{"formula": "amorphous In-Ga-Zn oxide (In:Ga:Zn = 3:2:1)", "case": "O atom (bonded to 2 In and 2 Ga; 3.07 Å from the defect) at an O vacancy (charge 0; the missing O was bonded to 1 In, 1 Ga and 1 Zn; nearest metals Zn at 1.6 Å, Ga at 1.6 Å, In at 2.2 Å, Ga at 3.2 Å and Ga at 3.7 Å)", "xc": "HSE06 on r2SCAN geometries", "remark": "such values missed their lab check; a learned potential made the glass", "quadrupole coupling C_Q of ¹⁷O [MHz]": 2.79}
{"formula": "an extra Ni atom in amorphous La2Hf2O7", "case": "charge 0, mean over cells' lowest sites", "xc": "DFT (r2SCAN)", "remark": "not checked against measurements; a learned potential made the glass", "solution energy (against bulk Ni) [eV]": 1.63, "solution energy (against a free Ni atom) [eV]": -2.96}
{"formula": "amorphous In-Ga oxide (In:Ga = 2:1)", "case": "In atom (with a share of the trapped electrons; neighbours O at 2.16, 2.21, 2.39 and 2.52 Å; nearest metal In at 3.09 Å; 2.83 Å from the defect) at interstitial H (charge -1; as a hydroxyl; nearest metals In at 2.5 Å, Ga at 2.7 Å, In at 2.8 Å, In at 2.8 Å and Ga at 2.9 Å)", "xc": "DFT (r2SCAN)", "remark": "such values missed their lab check, which had only other elements; a learned potential made the glass; it may ionize in a larger cell; metals trap two of the electrons, and in HSE06 such forms are almost never as stable as charge +1; includes a lasting rearrangement of the glass", "quadrupole coupling C_Q of ¹¹⁵In [MHz]": -312, "field-gradient asymmetry η": 0.44}
{"formula": "gaseous MoOCl(OtBu)", "case": "name: (tert-butoxo)chlorooxomolybdenum", "xc": "G0W0@ωB97X-D3(BJ)//ωB97X-D3(BJ)", "remark": "not checked against measurements", "binding energy of occupied level 7 (counted from the highest, with levels of like energy grouped) [eV]": 11.5, "binding energy of occupied level 8 (counted from the highest, with levels of like energy grouped) [eV]": 12.2, "binding energy of occupied level 9 (counted from the highest, with levels of like energy grouped) [eV]": 12.3, "binding energy of occupied level 10 (counted from the highest, with levels of like energy grouped) [eV]": 13.0, "binding energy of occupied level 11 (counted from the highest, with levels of like energy grouped) [eV]": 13.1, "binding energy of occupied level 12 (counted from the highest, with levels of like energy grouped) [eV]": 13.4}
{"formula": "Rh(111) (clean surface)", "case": "F atom (in F5W; bonded to W; F-W 1.85 Å; one of 2 alike) of the adsorbed product of the step WF6 → WF5* + F*, coverage 1.01 per nm²", "xc": "r2SCAN ΔSCF on r2SCAN+rVV10 geometries", "remark": "its lab check passed, but had no case like this; the product may have lower forms", "core-level F 1s binding energy (from the Fermi level, calibrated to one measured line) [eV]": 684.41}
{"formula": "(100) slab of the tetragonal P42/nmc polymorph of Hf0.5Zr0.5O2 between short-circuited Ru(0001) capacitor plates", "case": "8 cation planes thick, ordered alloy, clamped to the polar phase's lattice, pseudocubic indices, fourfold axis in the plane along the polar phase's long axis, hcp Ru strained to fit the film, abrupt single-domain model", "xc": "TASK on r2SCAN+rVV10 geometries", "remark": "the same calculation in HSE06 missed its lab check; the electrode is strained by up to 5.9%", "electron barrier (mean of both interfaces) [eV]": 2.21, "hole barrier (mean of both interfaces) [eV]": 3.34}
{"formula": "zinc-blende InP", "sg": "F-43m, no. 216", "case": "Pt_i, neutral, 1e20 defects/cm³, 300 K, relaxation-time approximation", "xc": "HSE06 (partly with r2SCAN force constants) + T-matrix and Boltzmann transport", "remark": "the same calculation in r2SCAN missed its lab check; from a small supercell, whose images affect the defect strongly; rough, as an atom is too loosely held to be harmonic", "phonon frequency (below which 50% of the heat is carried) [THz]": 1.5, "phonon mean free path (below which 50% of the heat is carried) [nm]": 110}
{"formula": "VSi2", "sg": "P6222, no. 180", "case": "F_i, most stable site, F next to 1 Si and 2 V", "xc": "DFT (r2SCAN)", "shortest F-Si distance [Å]": 1.70, "shortest F-V distance [Å]": 1.99, "distance of F from the nearest ideal Si site [Å]": 1.15}
{"formula": "HfO2", "sg": "Pca21", "case": "Ta on Hf's site next to interstitial H, charge -3, spin 1/2, about C1 symmetry, nucleus: H with 1 Ta at 1.79 Å and 2 Hf at 2.04 to 2.22 Å, part of the defect, 1.79 Å from the atom with the most spin", "xc": "hybrid DFT (HSE06)", "remark": "the electron may be partly the host's own", "principal ¹H hyperfine value (smallest in size) [MHz]": -13.4, "principal ¹H hyperfine value (middle in size) [MHz]": -27.2, "principal ¹H hyperfine value (largest in size) [MHz]": -42.1}
{"formula": "amorphous 3:1:2 indium-gallium-zinc oxide", "case": "O atom (bonded to 3 In and 1 Zn; to 2 In and 1 Zn without the defect; 2.72 Å from the defect) at an O vacancy holding two H (charge +2; as one H on metal and a hydroxyl; the missing O was bonded to 4 In; nearest metals In at 2.1 Å, In at 2.3 Å, In at 2.3 Å, In at 2.6 Å and Ga at 3.5 Å)", "xc": "DFT (r2SCAN)", "remark": "such values missed their lab check; a learned potential made the glass", "quadrupole coupling C_Q of ¹⁷O [MHz]": -2.19, "field-gradient asymmetry η": 0.68}
{"formula": "S at the bcc W Σ5 (210)[001] symmetric tilt GB", "case": "substituting on the most open W site, one solute atom per 0.90 nm²", "xc": "DFT (r2SCAN)", "remark": "this method missed its lab check; the solute relaxes over 1 Å off that site", "segregation energy from a substitutional site in bulk W (negative if bound) [eV]": -1.60}
{"formula": "Ru(0001), with a quarter layer of O in hcp hollows (2×2)", "case": "recoil ejection of O from the surface, kick 50° from the outward normal at a random open azimuth to the O atom, which has 3 O-Ru bonds to the surface and is outermost, 1.01 nm² cell at 0 K", "xc": "r2SCAN molecular dynamics", "remark": "this method missed its lab check on differences between elements' cohesive energies; may be off, as the trajectory didn't conserve energy well; a weaker kick sends it skimming sideways, and might free it in the end; from the kinematics of one elastic head-on hit from behind, so not a sputtering threshold", "minimum He ion energy to give the threshold recoil [eV]": 20.1, "minimum Ne ion energy to give the threshold recoil [eV]": 13.1, "minimum Ar ion energy to give the threshold recoil [eV]": 15.8, "minimum Kr ion energy to give the threshold recoil [eV]": 24.0, "minimum Xe ion energy to give the threshold recoil [eV]": 33.3, "minimum electron energy to give the threshold recoil [keV]": 86.7}
{"formula": "splitting of Ir(CH2CHCH2)(CO)2* into co-products Ir(CO)2* and CH2CHCH2* on the (100) face of iridium", "xc": "rev-vdW-DF2", "remark": "this method missed its lab check", "activation barrier from the adsorbed reactant [eV]": 0.16}
{"formula": "monolayer PbTe in the SnS structure", "case": "in a form with no polar shift, on its own relaxed lattice", "xc": "DFT (LDA)", "remark": "not checked against measurements; it has no polar well", "energy relative to the polar form [meV per 4-atom cell]": 0.00}
{"formula": "the reaction CCHCHO* → CCHCO* + H* on Pt(111)", "xc": "RPBE//rev-vdW-DF2", "remark": "not checked against measurements", "reaction energy (each species adsorbed separately) [eV]": -0.38}
{"formula": "NH2/NH-terminated amorphous Si3N4 after structural rearrangement", "case": "one impact of a neutral 25 eV H atom, incident along the normal, on a line that passes 1.12 Å from N 4.2 Å below the top and 0.41 Å from Si 5.2 Å below the top, slab at 0 K, depths below the host's highest atom, negative above it", "xc": "r2SCAN molecular dynamics", "remark": "the slab is thin for this impact; one trajectory, not a mean; a learned potential made the glass", "depth of the projectile (at 5.6 fs) [Å]": 2.89, "depth of the projectile (at 6.5 fs) [Å]": 3.52, "depth of the projectile (at 8.5 fs) [Å]": 4.64, "depth of the projectile (at 13.1 fs) [Å]": 4.67, "depth of the projectile (at 20 fs) [Å]": 5.81, "depth of the projectile (at 26.2 fs) [Å]": 7.59}
{"formula": "antiparallel bilayer of boron phosphide sliding from Ab Ba to Ab Cb stacking", "case": "sites lettered from the bottom, anions in capitals", "xc": "r2SCAN+rVV10", "lattice constant (fixed at the lone layer's) [Å]": 3.199}
{"formula": "Si0.5Ge0.5(100) with OH on the Si atom and H on the Ge atom of every dimer, alternating sides along the row", "case": "band of the bend of GeH bonded to three Si (2 modes per cell) at the reacting site before the step O-H* + HfCl4 → O-HfCl3* + HCl, 1.2 nm² cell", "xc": "rev-vdW-DF2", "remark": "not checked against measurements; one random arrangement of the alloy", "infrared intensity (per cell, field normal to the surface) [km/mol]": 0.9}
{"formula": "Zn4SeS3", "sg": "P-43m, no. 215", "case": "Cl_Se, an ordered alloy, with the pure elements as reservoirs", "xc": "rev-vdW-DF2 with HSE06 band edges", "remark": "not checked against measurements", "formation energy with Fermi level in mid gap [eV]": -0.31, "most stable charge with Fermi level in mid gap [e]": 1}
{"formula": "C", "sg": "Fd-3m, no. 227", "case": "S_C-Mg_C complex, charge -1, spin 1/2, about Cs symmetry, nucleus: S with 3 C at 1.71 to 1.84 Å and 1 Mg at 2.12 Å, part of the defect and with the most spin", "xc": "DD-PBE0 on HSE06 geometries", "remark": "this charge is never the stable one; probably depends on the cell's size; the isotropic part lacks core polarization", "isotropic ³³S hyperfine coupling a [MHz]": 21.8, "axial ³³S hyperfine coupling b (A∥ = a + 2b) [MHz]": 23.0}
{"formula": "an extra Co atom in hydrogenated amorphous carbon (a-C:H) with 36% H", "case": "charge 0, mean over cells", "xc": "DFT (r2SCAN)", "remark": "the glass is a bond-switching model; charge or spin leaves the guest in some cells", "Bader charge of Co (at the start of migration) [e]": 0.73, "net spin moment (at the start of migration) [μB]": 1, "distance from Co to its nearest atom (at the start of migration) [Å]": 1.73, "strain energy of the glass (at the start of migration) [eV]": 1.82}
{"formula": "amorphous In-Ga-Zn oxide (In:Ga:Zn = 2:3:1)", "case": "O atom (bonded to 1 In, 1 Ga and 2 Zn; 2.75 Å from the defect) at interstitial H (charge -1; as a hydroxyl; nearest metals Zn at 2.3 Å, Zn at 2.4 Å, Ga at 2.5 Å, Ga at 2.6 Å and Zn at 2.7 Å)", "xc": "DFT (r2SCAN)", "remark": "not checked against measurements; a learned potential made the glass; metals trap two of the electrons, and in HSE06 such forms are almost never as stable as charge +1; without the cell's charged background, about 0.2 eV higher per unit of positive charge; with the core hole its sign may differ", "initial-state O 1s binding-energy shift (relative to its element's mean in the defect-free film) [eV]": 0.19, "initial-state O 1s binding-energy shift (relative to the same atom without the defect) [eV]": -0.10}
{"formula": "Ti2 cluster adsorbed on clean RuAl(110)", "case": "lowest form found, unreacted with the surface", "xc": "DFT-PBEsol", "remark": "the same calculation in r2SCAN+rVV10 missed its lab check", "binding energy per atom against isolated adatoms (positive if bound) [eV]": -0.12, "energy to detach one atom as an isolated adatom [eV]": -0.23, "energy per atom relative to the bulk metal [eV]": -0.64, "binding energy per atom against free atoms (positive if bound) [eV]": 6.46}
{"formula": "bixbyite In2O3", "sg": "Ia-3, no. 206", "case": "Mo_In-Al_In complex, charge +2, spin 1/2, on the In site with 6 O at a mean 2.18 Å and the In site with 6 O at a mean 2.19 Å, about C1 symmetry, nucleus: Al with 5 O at 1.83 to 1.97 Å, part of the defect, 3.53 Å from the atom with the most spin", "xc": "hybrid DFT (HSE06)", "quadrupole coupling eQVzz/h of ²⁷Al [MHz]": 5.89, "field-gradient asymmetry η": 0.41, "net spin on the atom (in its Voronoi cell) [electrons]": 0.001}